Computed values

MS0 gives MnGeS4 (C2/m) (remark: doubtful: it includes the strain energy of another functional's geometry) a heat of formation of -0.48 eV per atom. r2SCAN+SOC gives YPd5Al4 (P4/mmm) a heat of formation of -0.88 eV per atom. optB88-vdW predicts that CrCu2 (I4/mmm) (remark: not the ground state; doubtful) has a heat of formation of 0.24 eV per atom. PBEsol predicts that LaLuAl2O6 (P4/mmm) has a heat of formation of -3.28 eV per atom.